DFT results

| formula | symmetry | case | theory | remark | result |
|---|---|---|---|---|---|
| HgZn4STe4 | I-4 | - | DFT (r2SCAN) | - | volume 27.6 Å³/atom |
| Au2In2SnBi | R3m | (11-20) surface, 6.9 Å slab | hybrid DFT (HSE06) | doubtful: it includes the strain energy of another functional's geometry | surface energy 0.54 J/m2 |
| zinc-blende indium(III) arsenide | - | indium-site hafnium, 1 in every 27 substituted | optB88-vdW | doubtful: it includes the strain energy of another functional's geometry | substitution energy -0.27 eV |
| Ca3SnSe4 | P4/mmm | - | hybrid DFT (HSE06) | - | calculated band gap 0.71 eV |
| Ti2Nb2GaC3 | P6_3/mmc | titanium-site zirconium, 8.33% Zr-doped | DFT (r2SCAN) | - | lattice constant a 3.132 Å; lattice constant c 23.63 Å; mean distance from the doped site to its 3 nearest neighbours 2.250 Å; change in volume per atom 0.908 % |
| PdNi4 | - | (110) film, about 9 Å thick ({100} on the underlying cubic axes), with Fe for the outermost Pd | hybrid DFT (HSE06) | - | calculated band gap 0.00 eV |
| orthorhombic MnNiGe | Pnma | (010) surface, 3.6 Å film | hybrid DFT (HSE06) | doubtful: it includes the strain energy of another functional's geometry | surface energy 1.30 J/m2 |
| CaMg2Y3 | P4/mmm | - | DFT (PBEsol) | - | lattice constant a 3.747 Å; lattice constant c 12.57 Å |
| Pd2Si (dipalladium silicide) | P31m | palladium-site indium (11-fold site), 1 in every 18 substituted | hybrid DFT (HSE06) | - | density of states within about 0.4 eV of the Fermi level 0.163 states/eV per atom |
| BaPtBi | P63/mmc | - | DFT (r2SCAN) | - | volume 31.6 Å³/atom |
| GaAlNAs | P222_1 | arsenic-site antimony, 1 in every 8 substituted | DFT-LDA | doubtful: it includes the strain energy of another functional's geometry | substitution energy 1.39 eV |
| W3MoS3Se5 | P3m1 | neutral selenium vacancy defect (site 5 of 5), 36-atom supercell, referenced to the pure elements | DFT (r2SCAN) | doubtful: it includes the strain energy of another functional's geometry | formation energy 2.79 eV |
| Ti2CrCo | P4/mmm | (110) surface, 6.3 Å film | DFT (PBEsol) | - | net magnetic moment 0.48 μB/atom |
| ScPdIn2 | Cmcm | (001) surface, 14.5 Å slab | HSE12s | - | density of states within about 0.2 eV of the Fermi level 0.356 states/eV per atom |
| Ni2V2O7 (nickel(II) pyrovanadate) | C2/m | - | B3LYP | - | calculated widest gap near the Fermi level 3.474 eV; calculated gap between filled and empty levels 3.474 eV; largest spin moment on one atom 1.733 μB |
| In2GaN3 | R3 | neutral gallium vacancy defect (site 1 of 2), periodic cell with 24 atoms | vdW-DF-cx | - | net spin moment of the cell 3 μB; largest spin moment on one atom 0.774 μB |